DFT results

Bi4Cu4Se9 (space group Pnma) by r2SCAN → nearest neighbours (Cu–Se) 2.37 Å, nearest neighbours (Bi–Se) 2.70 Å
SrCa2Mg2 (space group P4/mbm) by r2SCAN → nearest neighbours (Ca–Mg) 3.38 Å, nearest neighbours (Sr–Sr) 3.74 Å
Li2BaAsH (space group Cmcm) by r2SCAN → nearest neighbours (Li–H) 2.02 Å, nearest neighbours (Li–As) 2.64 Å, nearest neighbours (Ba–H) 2.96 Å
Rb2RhAgH6 (space group P-3m1) by r2SCAN → nearest neighbours (Rh–H) 1.67 Å, nearest neighbours (Ag–H) 2.19 Å, nearest neighbours (Rb–H) 3.01 Å
Y2Mn2B2C (space group C2/m) by r2SCAN → nearest neighbours (Mn–C) 1.85 Å, nearest neighbours (Mn–B) 2.05 Å, nearest neighbours (Y–C) 2.49 Å
LaNiGe (space group I41md) by r2SCAN → nearest neighbours (Ni–Ge) 2.40 Å, nearest neighbours (La–Ni) 3.12 Å
Sr2RhZn3 (space group Pmm2) by r2SCAN → nearest neighbours (Rh–Zn) 2.47 Å, nearest neighbours (Zn–Zn) 2.55 Å, nearest neighbours (Sr–Rh) 3.25 Å, nearest neighbours (Sr–Zn) 3.25 Å
CaUP2 (space group R-3m) by r2SCAN → nearest neighbours (U–P) 2.81 Å, nearest neighbours (Ca–P) 2.97 Å